| compound | space group | system | functional | wavenumber of the lowest-lying optical phonon at the Brillouin zone centre (negative if imaginary) [cm^-1] | ε_∞ (isotropic average) | isotropically averaged refractive index n(λ → ∞) |
|---|---|---|---|---|---|---|
| Li2YAlSeS3 | Pm | fixed Li2YScSeS3 cell | DFT-r2SCAN | 42.89 | 5.605 | 2.368 |